First-principles data

1. bare W(110), reaction Mo(PhEt)2 → C16H19Mo* + H* (by C-H scission; Mo(PhEt)2 = bis(ethylbenzene)molybdenum) at a full inhibitor layer of aniline (bound by aniline → C6H6N* + ½ H2; 2.7 per nm²), less one molecule per cell,, 1.48 nm² cell: r2SCAN+rVV10 net Bader charge of the reacting C atom at the TS -0.40 e, net Bader charge of the reacting H atom at the TS -0.10 e
2. clean Cu(111), reaction [C8H17O3P]H* + RuO4 → [C8H17O3P]ORuO2(OH)* at a full inhibitor layer of octylphosphonic acid (bound by OctPO3H2 → PC8H18O3* + ½ H2; 5.4 per nm²), supercell area of 1.48 nm²: r2SCAN+rVV10 net Bader charge of the reacting C atom at the TS -0.07 e, net Bader charge of the reacting H atom at the TS 0.40 e
3. bare Ru(0001), reaction Ru(EtCp)2 → C14H17Ru* + H* (by C-H scission; Ru(EtCp)2 = bis(ethylcyclopentadienyl)ruthenium) at a full inhibitor layer of pinacolborane (bound by HBpin → BC6H12O2* + ½ H2; 2.5 per nm²), 1.57 nm² cell: r2SCAN+rVV10 net Bader charge of the reacting C atom at the TS -0.17 e, net Bader charge of the reacting H atom at the TS -0.05 e
4. bare Pt(111), reaction Ru(tmm)(CO)3 → C7H5O3Ru* + H* (by C-H scission; Ru(tmm)(CO)3 = tricarbonyl(trimethylenemethane)ruthenium) at a full inhibitor layer of butanal (bound by butanal → C4H7O* + ½ H2; 5.4 per nm²), 1.67 nm² cell: r2SCAN+rVV10 (remark: an unconfirmed saddle; the inhibitors move aside, over an unknown barrier; the reference layer relaxed to a lower form) net Bader charge of the reacting C atom at the TS -0.19 e, net Bader charge of the reacting H atom at the TS 0.11 e